Within r2SCAN+rVV10, the band of the rock of SiH2 bonded to two Si (one mode per cell) at the reacting site before the step Cl* + H* → HCl(g) (with one atom from each of two neighbouring top atoms that aren't dimerised (SiH-Cl and SiH-H); each site atom also has an outer H) on Si(001)-(2×1) slab with the remaining surface sites passivated by hydrogen (lateral cell size 2.4 nm²) (remark: not checked against measurements; this method's intensities are noisy on Si and Ge, and weak ones by twofold or more; less sure, as it couples to atoms that were held) is found to have an IR intensity per cell with the field normal to the surface of 0.0 km/mol.
Within PBEsol, the band of the antisymmetric deformation of CH3 bonded to N (the lower in wavenumber of 2 such; one mode per cell) at the reacting site after the step O-Hf(C5H5)(NMe2)2* → O-HfH(C5H5)(NMe2)* + MeN=CH2 (earlier: HfCp(NMe2)3 binds at O-H and loses NMe2 as HNMe2) on α-cristobalite SiO2(101) with 4.9 single silanols per nm² (1.6 nm² cell) (remark: not checked against measurements; the product may have lower forms; rough, from few k-points) is found to have an IR intensity per cell summed over both in-plane directions of 7.0 km/mol.
Within PBEsol, the band of the O-H stretch of weakly hydrogen-bonded OH bonded to Al (6 modes per cell) on AlN(10-10) slab with a single H adsorbed on every top-layer N and a single OH on every top-layer Al (lateral cell size 0.9 nm²) (remark: not checked against measurements) is found to have an IR intensity per cell with the field normal to the surface of 76 km/mol.
Within r2SCAN+rVV10, the band of the antisymmetric deformation of CH3 bonded to Si (mixed with the antisymmetric deformation of CH3 bonded to N; 4 modes per cell) at the reacting site after the step O-H* + SiMe2(NMe2)2 → O-SiMe2(NMe2)* + HNMe2 on hydroxylated α-Al2O3(0001), with 15.3 bridging OH per nm² (1.4 nm² cell) (remark: not checked against measurements; the product may have lower forms) is found to have an IR intensity per cell with the field normal to the surface of 0.2 km/mol.
The band of the rock of CH3 bonded to O (6 modes per cell) at the reacting site after the step O-H* + Hf(OMe)4 → O-Hf(OMe)3* + MeOH on hydroxylated (-111) surface of monoclinic HfO2 with 2.3 terminal OH/nm² and 2.3 bridging OH/nm² (lateral cell size 1.3 nm²) was studied in rev-vdW-DF2 (remark: not checked against measurements; the product may have lower forms), where its IR intensity per cell with the field normal to the surface equals 8.0 km/mol.
The band of the bend of OH bonded to three Zn (the higher in wavenumber of 2 such; 9 modes per cell) on OH-terminated wurtzite ZnO(0001) (5.6 bridging OH nm⁻²) (lateral cell size 1.1 nm²) was studied in PBEsol (remark: not checked against measurements; the slab has an unscreened polarization field; rough, from few k-points), where its IR intensity per cell summed over both in-plane directions equals 340 km/mol.
The band of the Ge-H stretch of GeH bonded to three Ge (one mode per cell) at the reacting site before the step SiH2Cl2(g) → SiHCl2* + H* (at two bonded surface atoms (bare Ge and bare Ge)) on otherwise H-saturated Ge(110) surface (lateral cell size 1.4 nm²) was studied in rev-vdW-DF2 (remark: not checked against measurements), where its IR intensity per cell with the field normal to the surface equals 14 km/mol.
The band of the N-C stretch of CH2 bonded to C and N (mixed with the N-C stretch of CH3 bonded to N; rock of CH3 bonded to C; 2 modes per cell) at the reacting site after the step N-H* + Hf(NEtMe)4 → N-Hf(NEtMe)3* + HNEtMe on β-Si3N4(0001) with 6.0 NH2 and 6.0 NH per nm² (1.5 nm² cell) was studied in PBEsol (remark: not checked against measurements; the product may have lower forms), where its IR intensity per cell with the field normal to the surface equals 11 km/mol.
The band of the antisymmetric Hf-Cl stretch of Cl bonded to Hf (2 modes per cell) at the reacting site after the step HfCl4 → HfCl3* + Cl* on bare Cu(111) surface (lateral cell size 0.9 nm²) was studied in r2SCAN+rVV10 (remark: not checked against measurements; the product may have lower forms), where its IR intensity per cell with the field normal to the surface equals 0.3 km/mol.
The band of the symmetric Mo-O stretch of O bonded to Mo (one mode per cell) at the reacting site after the step O-H* + MoO2Cl2 → O-MoO2Cl* + HCl on hydroxylated MgO(111), with 13.1 bridging OH per nm² (lateral cell size 0.9 nm²) was studied in r2SCAN+rVV10 (remark: not checked against measurements; the product may have lower forms), where its IR intensity per cell with the field normal to the surface equals 20 km/mol.